Relaxed structures from a DFT study of the reaction Ti(N(CH3)2)3(Cp)* → Ti(N(CH3)2)3* + (Cp)* on Si-terminated C54-TiSi2(111) precovered with 3.3 N(CH3)2 per nm²

They can include metastable forms and reference structures, such as a clean host or a free molecule. Learned potentials proposed many of the starting structures, and made any amorphous part.

A slab (C12H36N6Si64Ti32), relaxed in rev-vdW-DF2 with the first 40 atoms held:
150
Lattice="13.9682 0 0 -5.9337 13.0041 0 0 0 30" pbc="T T F"
Si 10.981 0.555 6
Si 1.509 2.181 6
Si 6.006 3.806 6
Si 10.502 5.432 6
Si 1.03 7.057 6
Si 5.526 8.683 6
Si -3.946 10.308 6
Si 0.551 11.934 6
Si 8.08 1.548 6.934
Si -1.392 3.174 6.934
Si 3.104 4.799 6.934
Si 7.601 6.425 6.934
Si -1.871 8.05 6.934
Si 2.625 9.676 6.934
Si 7.122 11.301 6.934
Si -2.35 12.927 6.934
Ti 13.449 0.798 7.256
Ti 3.977 2.423 7.256
Ti 8.473 4.049 7.256
Ti -0.999 5.674 7.256
Ti 3.498 7.3 7.256
Ti 7.994 8.925 7.256
Ti -1.478 10.551 7.256
Ti 3.019 12.176 7.256
Ti 6.051 0.165 8.19
Ti 10.548 1.791 8.19
Ti 1.076 3.416 8.19
Ti 5.572 5.042 8.19
Ti 10.068 6.667 8.19
Ti 0.597 8.293 8.19
Ti 5.093 9.918 8.19
Ti -4.379 11.544 8.19
Si 1.948 1.04 8.512
Si 6.445 2.666 8.512
Si 10.941 4.291 8.512
Si 1.469 5.917 8.512
Si 5.965 7.542 8.512
Si -3.506 9.168 8.512
Si 0.99 10.793 8.512
Si 5.486 12.419 8.512
Si 8.497 0.449 9.445
Si 8.028 5.325 9.437
Si -1.469 6.962 9.436
Si 3.02 8.576 9.439
Si 7.527 10.216 9.441
Si -1.942 11.828 9.448
Si 13.007 2.084 9.453
Si 3.528 3.691 9.46
Si 4.344 1.285 9.717
Si 8.838 2.915 9.71
Si -0.636 4.551 9.708
Si 3.85 6.161 9.71
Si 8.349 7.804 9.741
Si -1.11 9.429 9.749
Si 3.374 11.054 9.737
Si 7.875 12.684 9.729
Si 10.95 0.69 10.591
Si 1.428 2.285 10.565
Si 5.942 3.884 10.553
Si 10.426 5.536 10.571
Si 0.924 7.158 10.571
Si 5.491 8.792 10.582
Si -3.98 10.428 10.57
Si 0.505 12.054 10.576
Ti 6.829 1.523 11.111
Ti 11.319 3.178 11.106
Ti 6.329 6.373 11.081
Ti -3.14 8.019 11.135
Ti 1.351 9.644 11.123
Ti 5.853 11.292 11.129
Ti -3.618 12.916 11.11
Ti 1.846 4.791 11.158
Ti 3.929 2.494 11.891
Ti 8.433 4.115 11.875
Ti -1.165 5.752 11.867
Ti 3.354 7.329 11.88
Ti 13.389 0.908 11.957
Ti 7.872 8.953 12.029
Ti -1.565 10.597 12.019
Ti 2.967 12.227 12.023
Si 8.799 6.58 12.15
Si 3.843 9.816 12.148
Si 4.808 0.143 12.212
Si 9.324 1.765 12.203
Si -0.242 3.446 12.208
Si 4.251 5.014 12.217
Si -0.628 8.2 12.232
Si 8.329 11.503 12.154
Si 1.66 2.087 12.932
Si 6.147 3.675 12.924
Si 5.521 8.143 12.92
Si -3.918 9.896 12.918
Si 0.613 11.545 12.925
Si 11.107 0.136 12.952
Si 1.08 6.668 13.085
Si 10.608 5.266 13.184
N 12.352 0.865 14.076
H 11.329 2.73 14.149
N 6.799 8.574 14.13
N -2.674 10.446 14.117
N 1.899 12.051 14.109
H 7.194 1.071 14.25
H -3.332 12.467 14.2
H 7.324 6.529 14.401
H 6.095 10.546 14.388
H 2.427 10.026 14.505
H 2.199 4.562 14.612
H -2.119 8.439 14.56
H 7.533 12.126 14.554
C 11.967 2.1 14.779
N 1.266 6.438 14.823
C 7.622 0.284 14.883
N 10.549 5.157 14.934
C -2.916 11.696 14.86
C 13.099 0.032 15.035
H -1.095 2.673 15.043
H 8.562 4.473 15.015
C 7.306 7.469 14.968
C 6.538 9.739 14.984
C 2.386 10.995 15.02
H -1.418 5.772 15.127
C -2.219 9.41 15.064
H 8.589 0.641 15.279
H 8.334 7.696 15.301
H 0.477 8.325 15.27
H -1.964 12.071 15.273
H 0.006 0.603 15.392
C 1.935 5.286 15.397
H 7.485 10.091 15.428
H 3.403 11.249 15.368
H -1.238 9.7 15.476
H 6.938 0.097 15.733
H 11.418 1.856 15.709
C 9.408 4.682 15.69
H -3.619 11.52 15.697
C -2.273 5.487 15.76
C 0.94 7.471 15.782
H 5.843 9.477 15.805
H 2.864 5.577 15.925
H 6.66 7.333 15.856
H -2.935 9.306 15.903
H 1.722 10.907 15.902
H 6.538 12.77 15.909
H 1.275 4.775 16.127
H 9.645 3.745 16.234
H 1.847 7.834 16.307
H -1.964 4.628 16.39
H 9.082 5.428 16.443
H -2.501 6.329 16.445
H 0.236 7.1 16.554
